According to DFT-r2SCAN, Br replacing Se in RuAsSe (space group P2<sub>1</sub>/c, monoclinic) (site fraction 1/12) has a lattice constant a of 6.130 Å, a lattice constant b of 6.090 Å, a lattice constant c of 6.183 Å, a mean distance from the doped site to its 4 nearest neighbours of 2.567 Å and a change in volume per atom of 0.813 %.
According to DFT-PBEsol, a neutral vacant Ti site in Zn<sub>2</sub>TiO<sub>4</sub> (space group Fd-3m, cubic) (periodic cell with 28 atoms) has a net spin moment of the cell of 4 μB and a largest spin moment on one atom of 0.633 μB.